rev-vdW-DF2 run on Ru(CH₂CHCHCH₂)(CO)₃* → Ru(CH₂CHCHCH₂)(CO)₂* + CO* on Ru(0001) precovered with 10.1 H atoms/nm², 1.59 nm² cell (remark: this method missed its lab check on clean surfaces' barriers; the search may have missed a lower arrangement of the layer) finished: ETS relative to the gas-phase reactant = -3.05 eV, coverage-induced shift of the transition-state energy from its clean-surface value, both relative to the gas phase = 0.48 eV
optB88-vdW//rev-vdW-DF2 run on loss of a (CH₃)₃CN ligand from adsorbed Mo((CH₃)₃CN)2Cl₂ to give adsorbed Mo((CH₃)₃CN)Cl₂ and adsorbed (CH₃)₃CN on Mo(110) carrying 11.4 Si per nm², 1.75 nm² cell (remark: the same calculation in rev-vdW-DF2 missed its lab check on clean surfaces' barriers; the barrier may be too high, as the path starts above the reactants' lowest state; the surface itself rearranges) finished: ETS relative to the gas-phase reactant = -1.63 eV
rev-vdW-DF2 run on the reaction BH2OC(CF3)(CHC(CF3)(O))* → BHOC(CF3)(CHC(CF3)(O))* + H* on Ir(100) (remark: this method missed its lab check) finished: ETS relative to the gas-phase reactant = -1.79 eV
RPBE//rev-vdW-DF2 run on the reaction Rh(C2H4)2(Cp)* → Rh(cyclo[CCHCHCHCH])(C2H4)2* + H* on Rh(211) precovered with 11.2 H per nm², 1.78 nm² cell finished: ETS relative to the gas-phase reactant = 1.58 eV